amorphous indium gallium zinc oxide with an atomic ratio of In:Ga:Zn = 1:4:1, O atom (neighbours Ga at 1.86 Å (which has 4 O), Ga at 1.90 Å (4 O), Ga at 2.03 Å (5 O); 2.52 Å from the defect) at an O vacancy (charge +2; the missing O was bonded to 1 In and 2 Ga; nearest metals Ga at 2.6 Å, In at 2.6 Å, Ga at 2.8 Å, Ga at 3.0 Å and Ga at 3.2 Å)
functional: r2SCAN ΔSCF
remark: not checked against measurements; a learned potential made the glass; without the cell's charged background, about 0.2 eV higher per unit of positive charge
core-electron binding energy shift ΔCEBE of O 1s from the O mean in the defect-free film: 0.53 eV

cubic yttrium oxide, vanadium substituting for Y, charge +2, on the Y site with 6 O at 2.25 to 2.33 Å, atom: O with 1 V at 1.77 Å and 3 Y at 2.49 to 2.55 Å, 1.8 Å from the defect
functional: HSE06 ΔSCF on r2SCAN geometries
remark: such values missed their lab check
ΔEB(O 1s) relative to the perfect crystal: 1.78 eV

amorphous InZnO_x (In/Zn = 2/1), O atom (neighbours Zn at 1.87 Å (which has 4 O), Zn at 1.90 Å (4 O), Zn at 1.92 Å (4 O); 3.44 Å from the defect) at an O vacancy holding one H (charge -1; as H on metal; the missing O was bonded to 3 In; nearest metals In at 1.8 Å, In at 2.0 Å, In at 3.0 Å, In at 3.5 Å and Zn at 3.5 Å)
functional: LAK ΔSCF on r2SCAN geometries
remark: not checked against measurements; a learned potential made the glass; it may ionize in a larger cell; metals trap two of the electrons, and in HSE06 such forms are almost never as stable as charge +1; includes a lasting rearrangement of the glass; without the cell's charged background, about 0.2 eV higher per unit of positive charge
core-electron binding energy shift ΔCEBE of O 1s from the O mean in the defect-free film: -0.57 eV

(100)-oriented orthorhombic Hf₀.₅Zr₀.₅O₂ on amorphous SiO₂, O atom (bonded to 1 Si at 1.58 Å and 1 Hf at 2.07 Å with an angle of 97°; 4.7 Å from the defect's centre; 0.5 Å into the amorphous SiO2 from the interface) at an O vacancy (charge -2; 3.0 Å into the orthorhombic Hf0.5Zr0.5O2 from the interface) in a stack
functional: PBEsol ΔSCF on HSE06 geometries
remark: atoms' shifts narrowly missed their lab check; one small model of the interface; the alloy is an ordered stand-in; includes this model's interface dipole
O 1s core-level binding-energy shift relative to the mean line inside the defect-free orthorhombic Hf₀.₅Zr₀.₅O₂: -0.45 eV
initial-state part of the O 1s CLS referenced to the defect-free o-Hf₀.₅Zr₀.₅O₂ mean line: -1.23 eV
final-state part of the O 1s CLS vs. the mean line in the interior of defect-free o-Hf₀.₅Zr₀.₅O₂: 0.78 eV

amorphous InZnO_x (In/Zn = 1/2), O atom (neighbours Zn at 1.99 Å (which has 4 O), Zn at 2.02 Å (3 O), In at 2.08 Å (4 O), Zn at 2.20 Å (4 O); 2.52 Å from the defect) at an O vacancy holding one H (charge +1; as H on metal; the missing O was bonded to 1 In and 3 Zn; nearest metals Zn at 1.7 Å, In at 1.9 Å, Zn at 2.2 Å, Zn at 2.7 Å and In at 3.3 Å)
functional: r2SCAN ΔSCF
remark: not checked against measurements; a learned potential made the glass; without the cell's charged background, about 0.2 eV higher per unit of positive charge
core-electron binding energy shift ΔCEBE of O 1s from the O mean in the defect-free film: 0.34 eV

amorphous InGaO_x (In/Ga = 2/1), O atom (of those within 4 Å) whose 1s level changes most at an O vacancy holding one H (charge -1; with two electrons trapped on metals)
functional: r2SCAN ΔSCF
remark: not checked against measurements; a learned potential made the glass; without the cell's charged background, about 0.2 eV higher per unit of positive charge; most sites may ionize in a larger cell; some sites aren't minima in HSE06; some sites include a lasting rearrangement of the glass; most sites are probably less stable than at charge +1
mean shift in O 1s core-electron binding energy (ΔCEBE) across 23 sites, measured from the oxygen average in the defect-free film: -0.16 eV
XPS binding-energy shift of O 1s from the oxygen average in the defect-free film (lowest value among 23 sites): -1.21 eV
highest O 1s core-level shift among 23 sites, relative to the mean O 1s binding energy of the defect-free film: 0.51 eV
O 1s core-level binding energy shift relative to the O average in the defect-free film, averaged over the 7 sites bonded to 2 In and 1 Ga: -0.24 eV
O 1s core-level binding energy shift relative to the O average in the defect-free film, averaged over the 3 sites bonded to 2 In and 2 Ga: 0.00 eV
O 1s core-level binding energy shift relative to the O average in the defect-free film, averaged over the 5 sites bonded to 3 In and 1 Ga: -0.04 eV

β-Si₃N₄(0001) (6.0 NH₂/nm², 6.0 NH/nm²), O atom (in a molecule with no bond to the surface; bonded to C and Si; accepting an H bond from N; one of 3 alike) of intact adsorbed SiPh(OMe)3, surface coverage 0.67 nm⁻²
functional: HSE06 ΔSCF on r2SCAN+rVV10 geometries
remark: not checked against measurements
core-level O 1s binding-energy shift (relative to O bonded to C and Si in gaseous SiPh(OMe)3): -0.77 eV

ordered Hf₀.₅Zr₀.₅O₂ in Pc, La substituting for Zr neighboring Sc substituting for Hf, polar orthorhombic phase, Hf and Zr in alternate (001) planes, charge 0, atom: O with 1 O at 1.49 Å, 1 Sc at 2.14 Å, 1 Zr at 2.15 Å and 1 La at 2.55 Å, 2.1 Å from the defect
functional: PBEsol ΔSCF on r2SCAN geometries
remark: such values missed their lab check; less sure, as charge may have moved towards the hole
O 1s core-level shift relative to the same site in the perfect crystal: 2.76 eV
O 1s binding energy minus its site-averaged value in the defect-free lattice: 2.54 eV

amorphous In-Ga-Zn oxide (In:Ga:Zn = 4:1:1), O atom (neighbours Ga at 1.96 Å (which has 5 O), In at 2.19 Å (6 O), In at 2.19 Å (5 O), In at 2.32 Å (7 O); 3.99 Å from the defect) at an O vacancy with one H 2.6 Å away (charge -1; as H on metal; the missing O was bonded to 3 In and 1 Zn; the metals nearest to the vacant site are Ga at 1.7 Å, In at 1.7 Å, In at 2.5 Å, In at 2.9 Å and Zn at 3.2 Å)
functional: HSE06 ΔSCF on r2SCAN geometries
remark: not checked against measurements; a learned potential made the glass; metals trap two of the electrons, and in HSE06 such forms are almost never as stable as charge +1; without the cell's charged background, about 0.2 eV higher per unit of positive charge
core-electron binding energy shift ΔCEBE of O 1s from the O mean in the defect-free film: -0.44 eV

bare Cu(111), O atom (bonded to C; O-C 1.14 Å; one of 2 alike) of intact adsorbed Co2(CO)8, coverage 1.14 per nm²
functional: PBEsol ΔSCF on r2SCAN+rVV10 geometries
remark: not checked against measurements; at best metastable, as a reacted form is lower; a charge-transfer final state, so the main line may lie higher
ΔEB(O 1s) + Φ(adsorbate-free surface), relative to the average over 6 O bonded to C in gaseous Co₂(CO)₈: -1.79 eV

amorphous GaZnO_x (Ga/Zn = 5/1), O atom (of a hydroxyl; neighbours Ga at 1.99 Å (which has 5 O), Zn at 2.09 Å (5 O); H at 0.974 Å; 0.97 Å from the defect) at interstitial H (charge -1; as a hydroxyl; nearest metals Ga at 2.5 Å, Ga at 2.5 Å, Ga at 2.5 Å, Zn at 2.6 Å and Ga at 3.2 Å)
functional: LAK ΔSCF on r2SCAN geometries
remark: a learned potential made the glass; metals trap two of the electrons; without the cell's charged background, about 0.2 eV higher per unit of positive charge
core-electron binding energy shift ΔCEBE of O 1s from the O mean in the defect-free film: 0.72 eV

amorphous indium gallium zinc oxide with an atomic ratio of In:Ga:Zn = 3:1:1, O atom (of those within 4 Å) whose 1s level changes most at interstitial H (charge -1)
functional: r2SCAN ΔSCF
remark: not checked against measurements; a learned potential made the glass; without the cell's charged background, about 0.2 eV higher per unit of positive charge; some sites aren't minima in HSE06; some sites include a lasting rearrangement of the glass; most sites probably have a lower form
O 1s XPS binding-energy shift from the element's average in the defect-free film (mean over the 5 sites 4-fold coordinated by In): -0.60 eV
O 1s core-level binding energy shift relative to the O average in the defect-free film, averaged over the 3 sites bonded to 1 In and 2 Ga: 0.01 eV
site-averaged O 1s CLS in 1 In + 1 Ga + 1 Zn coordination (3 sites, site BE minus mean O BE in the defect-free film): -0.31 eV

monoclinic ZrO2 in P21/c, F on O's site next to Ti on Zr's site, charge +1, on the O site with 3 Zr at 2.05 to 2.16 Å, atom: O with 1 Ti at 1.88 Å and 2 Zr at 2.17 to 2.21 Å, 1.9 Å from the defect
functional: r2SCAN ΔSCF
remark: such values missed their lab check
O 1s core-level shift relative to the same site in the perfect crystal: 0.33 eV
O 1s binding energy minus its site-averaged value in the defect-free lattice: 0.11 eV
O 1s BE shift due to initial-state effects, relative to the same lattice site in the pristine bulk: 0.58 eV
final-state term of the O 1s CLS (referenced to the equivalent site in the defect-free bulk): -0.25 eV

hydroxylated wurtzite ZnO(0001) (5.6 bridging OH/nm²), O atom (bonded to C, and to Zn of the surface; O-C 1.30 Å, O-surface Zn 2.07 Å) of intact adsorbed Mo(CO)6, surface coverage 0.92 nm⁻²
functional: r2SCAN ΔSCF on r2SCAN+rVV10 geometries
remark: not checked against measurements; the slab has an unscreened polarization field; a bond of the surface opens
shift in O 1s binding energy from O bonded to C in gaseous hexacarbonylmolybdenum: -5.81 eV
initial-state part of the O 1s shift (relative to O bonded to C in gaseous hexacarbonylmolybdenum): -4.43 eV
final-state (screening) part of the O 1s shift (relative to O bonded to C in gaseous hexacarbonylmolybdenum): -1.38 eV

Ti₃AlC(001)/a-HfO₂/Ti₃AlC(001) MIM structure, O atom (bonded to 4 Hf at 2.03 to 2.81 Å; 3.4 Å from the defect's centre; 4.5 Å into the amorphous HfO2 from the electrode's outer plane) at N on O's site (1.6 Å into the amorphous HfO2 from the electrode's outer plane) in a stack
functional: PBEsol ΔSCF on r2SCAN geometries
remark: atoms' shifts narrowly missed their lab check; one small model of the interface; the stack's own moments are left out; the shift's zero is unsure by a few tenths of an eV
O 1s binding energy minus its average over sites 3 to 5.5 Å from the metal in amorphous HfO₂ without the defect: -0.45 eV
initial-state contribution to the O 1s core-level shift relative to the average line 3 to 5.5 Å from the metal in defect-free amorphous HfO₂: -0.55 eV
final-state contribution to the O 1s core-level shift relative to the average line 3 to 5.5 Å from the metal in defect-free amorphous HfO₂: 0.10 eV

TiN(001)/a-Ta₂O₅/TiN(001) MIM structure with 5.2 added oxygen atoms per nm², added O atom (bonded to 2 Ti at 1.81 to 1.82 Å with an angle of 102°; 1.8 Å into the amorphous Ta2O5 from the electrode's outer plane) at interstitial O (1.8 Å into the amorphous Ta2O5 from the electrode's outer plane) in a stack
functional: LAK ΔSCF on r2SCAN geometries
remark: atoms' shifts narrowly missed their lab check; one small model of the interface; includes a wider rearrangement of the stack; atoms move off their sites; the shift's zero is unsure by a few tenths of an eV
O 1s binding energy minus its average over sites 3 to 5.5 Å from the metal in amorphous Ta₂O₅ without the defect: -0.98 eV

gaseous formic acid (HCOOH), O atom (bonded to C), one molecule in free space
functional: CCSD(T) with a fixed core hole on r2SCAN+rVV10 geometries
EB(O 1s) − EB(O 1s of O bonded to 2 H in gas-phase H₂O): -0.95 eV

orthorhombic Hf₀.₅Zr₀.₅O₂ film between (001)-oriented tungsten electrodes, with 6.0 extra oxygen atoms per square nanometer, O atom (bonded to 1 Si at 1.70 Å, 2 Hf at 2.19 to 2.28 Å and 1 Zr at 2.33 Å; bonded to the added Si; 4.4 Å into the orthorhombic Hf0.5Zr0.5O2 from the electrode's outer plane that the polarization points towards) at Si on Zr's site (3.5 Å into the orthorhombic Hf0.5Zr0.5O2 from the electrode's outer plane that the polarization points towards) in a stack
functional: r2SCAN ΔSCF
remark: atoms' shifts narrowly missed their lab check; one small model of the interface; the stack has a lower, rebuilt form; atoms move off their sites; the shift's zero is unsure by a few tenths of an eV
O 1s binding-energy shift relative to the defect-free orthorhombic Hf₀.₅Zr₀.₅O₂ mean line, 3–5.5 Å from the metal interface: 1.80 eV

amorphous indium gallium zinc oxide with an atomic ratio of In:Ga:Zn = 1:2:1, O atom (neighbours Ga at 1.86 Å (which has 4 O), Ga at 1.87 Å (5 O), Zn at 2.13 Å (4 O), In at 2.57 Å (7 O); 2.49 Å from the defect) at interstitial H (charge -1; as H on metal; nearest metals Zn at 1.7 Å, Ga at 1.9 Å, Zn at 2.4 Å, Ga at 2.5 Å and In at 3.4 Å)
functional: HSE06 ΔSCF on r2SCAN geometries
remark: not checked against measurements; a learned potential made the glass; usually not the lowest form at this charge; without the cell's charged background, about 0.2 eV higher per unit of positive charge
core-electron binding energy shift ΔCEBE of O 1s from the O mean in the defect-free film: -0.47 eV

hydroxylated monoclinic HfO2(-111), with 2.3 terminal OH, 2.3 bridging OH and 2.3 H2O per nm², O atom (in C5H7O2; bonded to C; accepting 3 H bonds from O) of reacted acetylacetone (enol) (split into C5H7O2 (on Hf) and H (on O)), coverage 0.76 per nm²
functional: r2SCAN ΔSCF on r2SCAN+rVV10 geometries
remark: not checked against measurements; other products may be lower
shift in oxygen 1s binding energy from that of oxygen bonded to carbon in acetylacetone vapor: -1.00 eV
initial-state part of the O 1s shift (relative to O bonded to C in gaseous Hacac): 0.27 eV
final-state shift ΔEf of the O 1s level relative to O bonded to C in gaseous 2,4-pentanedione: -1.27 eV

amorphous indium gallium zinc oxide with an atomic ratio of In:Ga:Zn = 2:1:1, O atom (neighbours Ga at 1.85 Å (which has 4 O), Zn at 1.91 Å (4 O), In at 2.23 Å (5 O), In at 2.24 Å (6 O); 3.13 Å from the defect) at an O vacancy (charge +2; the missing O was bonded to 1 In and 2 Ga; nearest metals Ga at 1.7 Å, Ga at 2.2 Å, In at 2.3 Å, Zn at 3.1 Å and In at 3.3 Å)
functional: HSE06 ΔSCF on r2SCAN geometries
remark: not checked against measurements; a learned potential made the glass; includes a lasting rearrangement of the glass; without the cell's charged background, about 0.2 eV higher per unit of positive charge
core-electron binding energy shift ΔCEBE of O 1s from the O mean in the defect-free film: 0.91 eV

amorphous In-Ga-Zn oxide (In:Ga:Zn = 4:2:3), O atom (of those within 4 Å) whose 1s level changes most at interstitial H (charge -1)
functional: LAK ΔSCF on r2SCAN geometries
remark: not checked against measurements; a learned potential made the glass; without the cell's charged background, about 0.2 eV higher per unit of positive charge; some sites include a lasting rearrangement of the glass; most sites probably have a lower form
mean shift in O 1s core-electron binding energy (ΔCEBE) across 24 sites, measured from the oxygen average in the defect-free film: -0.35 eV
XPS binding-energy shift of O 1s from the oxygen average in the defect-free film (lowest value among 24 sites): -1.15 eV
highest O 1s core-level shift among 24 sites, relative to the mean O 1s binding energy of the defect-free film: 0.61 eV

bare α-Al2O3(1-102), O atom (bonded to C, and to Al of the surface) of intact adsorbed acetic acid, coverage 0.82 per nm²
functional: PBEsol ΔSCF on r2SCAN+rVV10 geometries
remark: not checked against measurements; at best metastable, as a reacted form is lower
O 1s XPS chemical shift referenced to the O atom bonded to C in the free AcOH molecule: -1.12 eV

pristine Pd(111), O atom (bonded to H and C, and to Pd of the surface) of intact adsorbed iPrOH, surface coverage 0.95 nm⁻²
functional: RPBE ΔSCF on r2SCAN+rVV10 geometries
remark: not checked against measurements
core-level O 1s binding-energy shift (relative to O bonded to H and C in gaseous iPrOH, after adding the adsorbate-free surface's work function): -1.05 eV

tetragonal SrTiO3 in I4/mcm, Sc on Ti's site next to Sc on Ti's site, charge 0, atom: O with 2 Sc at 1.98 to 2.02 Å and 2 Sr at 2.47 to 2.56 Å, 2.0 Å from the defect
functional: PBEsol ΔSCF on r2SCAN geometries
remark: such values missed their lab check
O 1s core-level shift relative to the same site in the perfect crystal: -0.40 eV
O 1s binding energy minus its site-averaged value in the defect-free lattice: -0.40 eV

clean bixbyite In₂O₃(111) surface, O atom (bonded to Mo) of intact adsorbed MoO2Cl2, surface coverage 0.56 nm⁻²
functional: r2SCAN ΔSCF on r2SCAN+rVV10 geometries
remark: not checked against measurements; at best metastable, as a reacted form is lower; less sure, as electrons probably drifted into a level that the hole pulls down
O 1s XPS chemical shift referenced to the O atom bonded to Mo in the free MoO₂Cl₂ molecule: -1.81 eV
final-state term of ΔBE(O 1s) vs. gas-phase MoO₂Cl₂ (reference O bonded to Mo): -1.57 eV

SiO₂ on the (001) surface of Si₀.₅Ge₀.₅ constrained in plane to the silicon lattice, O atom (bonded to 2 Si at 1.63 to 1.64 Å with an angle of 134°; 4.0 Å from the defect's centre; 2.6 Å into the amorphous SiO2 from the interface) at an O vacancy (charge 0; 5.6 Å into the amorphous SiO2 from the interface) in a stack
functional: HSE06 ΔSCF
remark: atoms' shifts narrowly missed their lab check; one small model of the interface; the alloy is an ordered stand-in
ΔBE (O 1s, same atom, with defect minus without): 0.05 eV

Al₂O₃/Si(001), O atom (bonded to 2 Si at 1.65 Å with an angle of 149°; 3.5 Å from the defect's centre; 0.2 Å into the Si from the interface) at an O vacancy (charge 0; 2.8 Å into the amorphous Al2O3 from the interface) in a stack
functional: r2SCAN ΔSCF on HSE06 geometries
remark: atoms' shifts narrowly missed their lab check; one small model of the interface; includes this model's interface dipole
oxygen 1s binding energy minus its average over the interior of the amorphous Al₂O₃ lacking the defect: -0.37 eV

amorphous indium gallium zinc oxide with an atomic ratio of In:Ga:Zn = 3:2:1, O atom (of a hydroxyl; neighbours Ga at 1.92 Å (which has 4 O), In at 2.17 Å (6 O), In at 2.46 Å (6 O); H at 0.998 Å; 1.0 Å from the defect) at interstitial H (charge +1; as a hydroxyl; nearest metals Ga at 2.5 Å, In at 2.6 Å, Ga at 2.6 Å, In at 2.7 Å and In at 2.8 Å)
functional: LAK ΔSCF on r2SCAN geometries
remark: a learned potential made the glass; without the cell's charged background, about 0.2 eV higher per unit of positive charge
core-electron binding energy shift ΔCEBE of O 1s from the O mean in the defect-free film: 1.57 eV

bare hexagonal La₂O₃(0001) surface, O atom (in CHO2; bonded to C, and to 2 La of the surface) of reacted HCOOH (split into CHO2 (on La) and H (on O)), surface coverage 0.83 nm⁻²
functional: PBEsol ΔSCF on r2SCAN+rVV10 geometries
remark: not checked against measurements; other products may be lower; a little less sure, as it converged slowly
O 1s XPS chemical shift referenced to the O atom bonded to C in the free HCOOH molecule: -2.59 eV

La-doped HfO₂/SiO₂ gate stack on Si(001), O atom (bonded to 1 Si at 1.59 Å and 1 La at 2.25 Å with an angle of 143°; 3.7 Å from the defect's centre; 0.6 Å into the amorphous SiO2 from the SiO2/HfO2 interface nearest the channel's upper face) at an O vacancy with added H (charge +1; at the SiO2/HfO2 interface nearest the channel's upper face) in a stack
functional: r2SCAN ΔSCF on HSE06 geometries
remark: atoms' shifts narrowly missed their lab check; one small model of the interface; includes a wider rearrangement of the stack; atoms move off their sites
ΔBE (O 1s, same atom, with defect minus without): -2.03 eV

amorphous In₃GaZn₂O₈ capped with amorphous Al₂O₃, O atom (bonded to 2 Al at 1.76 to 1.84 Å and 1 Ga at 1.80 Å; 2.8 Å from the defect's centre; 0.2 Å into the amorphous Al2O3 from the interface) at an O vacancy with added F (charge +1; 1.2 Å into the amorphous In3GaZn2O8 from the interface) in a stack
functional: PBEsol ΔSCF on HSE06 geometries
remark: atoms' shifts narrowly missed their lab check; one small model of the interface
ΔBE (O 1s, same atom, with defect minus without): 0.58 eV
O 1s core-level shift in the initial-state approximation, with respect to the same atom in the absence of the defect: 0.58 eV
O 1s ΔBE, final-state part (with defect minus without, same atom): 0.00 eV